Q: What does HSE06 on r²SCAN+rVV10 geometries give for planar-constrained hexagonal h-GaN with 16.7% of the cations replaced by Mg and 16.7% by Si (ε$_{xx}$ = ε$_{yy}$ = 0% referred to the wurtzite phase's (0001) plane, one SQS realization, Ga$_{32}$Mg$_8$Si$_8$N$_{48}$) (remark: this method missed its lab check)?
A: The calculated E$_g$ (counting any defect levels) is 2.97 eV.

Task: estimate the r²SCAN+rVV10 result for polar orthorhombic (Pca21) ZrO2 ((101) film at -3% biaxial strain, uniform polarization reversal through the tetragonal structure) (remark: not checked against measurements).
Answer: barrier height for polarization switching 29.1 meV per formula unit, ½ΔP on switching, c-axis component 60.7 μC cm⁻² and P$_s$ (⊥ film plane) 45.0 μC cm⁻²

Task: estimate the HSE06 on r²SCAN+rVV10 geometries result for monoclinic (P21/c) Hf0.5Zr0.5O2 with Tb on 12.5% of the cation sites and compensating vacancies on 3.12% of the O sites (stress-free, one quasi-random Hf14Zr14Tb4O62 cell) (remark: not checked against measurements; 4f levels left out).
Answer: HOMO energy relative to the polar Pca2_1 phase, anion-aligned -0.02 eV and conduction band edge relative to that of the polar Pca21 phase, with levels aligned at the anions -0.13 eV

Task: estimate the r²SCAN+rVV10 result for the band of the Si-N stretch of NH2 bonded to Si (mixed with the motion of the slab's own bonds; 7 modes per cell) at the reacting site before the step N-H* + HfI4 → N-HfI3* + HI on β-phase Si$_3$N$_4$ (0001) surface with areal densities of 6.0 NH$_2$/nm² and 6.0 NH/nm² (1.5 nm² surface cell) (remark: such values missed their lab check in r2SCAN+rVV10).
Answer: lowest harmonic frequency in the band 820 1/cm, harmonic wave number of the uppermost mode in the band 851 1/cm, harmonic infrared absorption frequency for surface-normal polarisation 851 1/cm and harmonic IR band position for light polarized parallel to the surface 829 1/cm